Simulation summary

crystal & symmetry & case & method & remark & result & expt. \\
\hline
rhombohedral ZnLuPO & R$\bar{3}$m, rhombohedral & -1.6% [1$\bar{1}$00] uniaxial strain & r2SCAN meta-GGA & doubtful & average electronic part of the relative permittivity 7.786; polarization-averaged long-wavelength refractive index 2.790 & - \\
trigonal tin germanide (SnGe$_5$) & P3m1, trigonal & under 1.5 GPa & r2SCAN meta-GGA & - & lowest zone-center optical phonon frequency (negative if imaginary) 47.93 1/cm & - \\
BaPbSO6 & P312 & - & WC & - & lowest zone-center optical phonon frequency (negative if imaginary) 64.67 1/cm & - \\
CaNiGeH & P4/nmm & - & DFT (PBEsol) & - & E$_f$ -0.57 eV atom⁻¹ & - \\
TiMo2TaSi4 & Pmm2 & - & DFT (PBEsol) & - & lowest zone-center optical phonon frequency (negative if imaginary) 38.24 1/cm & - \\
tetragonal rubidium silver niobium oxide (Rb$_2$AgNbO$_4$) & I$\bar{4}$2m, tetragonal & - & SevenNet-l3i5+D3(BJ) (machine-learned potential) & without LO-TO splitting & highest-frequency Γ mode without LO–TO splitting 776 1/cm & - \\
BaYF5 & P4/mmm & -1.5% biaxial strain in the (001) plane & HISS & - & calculated band gap 9.67 eV & - \\
monoclinic strontium zirconium titanium oxide (Sr$_2$ZrTiO$_6$) & C2/m, monoclinic & - & r2SCAN meta-GGA & doubtful & effective mass of electrons 0.76 m_e & - \\
tetragonal Ta-Ru-Al compound TaRuAl & I4mm, tetragonal & - & MS2 & - & atomic volume 15.1 A^3/atom & - \\
rhombohedral Ge$_3$H$_{12}$GaN & R3m, rhombohedral & - & vdW-DF2 & - & atomic volume 13.8 A^3/atom & - \\
rhombohedral potassium iridium sulfide (KIrS$_2$) & R3m, rhombohedral & uniaxial [0001] strain of +3%, laterally clamped & r2SCAN meta-GGA & without LO-TO splitting & highest-frequency Γ mode without LO–TO splitting 340 1/cm & - \\
SbAl3BAs5 & R3m & - & PET-OMat-S (machine-learned potential) & without LO-TO splitting & highest-frequency Γ mode without LO–TO splitting 594 1/cm & - \\
trigonal lithium indium phosphide (LiInP) & P$\bar{3}$m1, trigonal & - & HSE12 & - & calculated direct band gap 1.523 eV & - \\
monoclinic NiAl$_3$ (nickel trialuminide) & C2/m, monoclinic & - & r2SCAN meta-GGA & - & lowest zone-center optical phonon frequency (negative if imaginary) 111.0 1/cm & - \\
rhombohedral zinc aluminum bismuth oxide (Zn$_2$AlBiO$_6$) & R3, rhombohedral & under biaxial strain of -1% in the (11$\bar{2}$0) plane & r2SCAN meta-GGA & without LO-TO splitting & highest-frequency Γ mode without LO–TO splitting 639 1/cm & - \\
monoclinic vanadium lead iodide (VPb$_2$I$_6$) & C2/m, monoclinic & - & r2SCAN+rVV10 & - & atomic volume 39.6 A^3/atom & - \\
tetragonal Sr$_2$SeF$_2$ & I4/mmm, tetragonal & - & r2SCAN meta-GGA & - & m$_h$* (harmonic average over directions) 0.889 m_e & - \\
orthorhombic ordered MgGe$_{0.5}$Si$_{0.5}$ & Amm2, orthorhombic & - & r2SCAN meta-GGA & - & E$_f$ -0.04 eV atom⁻¹ & - \\
orthorhombic Cu$_2$SiS$_3$ & Imm2, orthorhombic & - & DFT (PBEsol) & - & lowest zone-center optical phonon frequency (negative if imaginary) 70.76 1/cm; direction-averaged lattice contribution to the thermal conductivity at 300 K 7.723 W/(m K); lattice thermal conductivity (κ$_{xx}$ + κ$_{yy}$ + κ$_{zz}$)/3 at 300 K with one isotope per element 7.790 W/(m K) & Cu2SiS3 (high-temperature allotrope, Cmc21): thermal conductivity 2.3 W/(m K) (polycrystal, 298 K) \\
tetragonal tungsten titanium silicide (WTiSi$_2$) & P4mm, tetragonal & at the lattice parameters of WMoSi$_2$ & HSE06 hybrid DFT & - & density of states N(E) averaged over approximately E$_F$ ± 0.2 eV 0.353 states/eV per atom; ⟨v$_F$⟩ 6.649 10⁵ m/s & - \\
triclinic Ta-Ni-Ir compound Ta$_{10}$NiIr & P$\bar{1}$, triclinic & - & optB86b-vdW & - & density of states N(E) averaged over approximately E$_F$ ± 0.4 eV 0.766 states/eV per atom & - \\
Mg3NCl2I & Pm & - & DFT-LDA & - & calculated direct band gap 2.131 eV & - \\
orthorhombic Sr-Ca-Au-Zn compound SrCaAu$_2$Zn & Imm2, orthorhombic & - & r2SCAN meta-GGA & - & lowest zone-center optical phonon frequency (negative if imaginary) 52.97 1/cm & - \\
MgY2SiO6 & R-3 & - & DFT (PBEsol) & - & average electronic part of the relative permittivity 4.227; polarization-averaged long-wavelength refractive index 2.056; signed birefringence (n$_ε$ − n$_ω$) -0.043 & - \\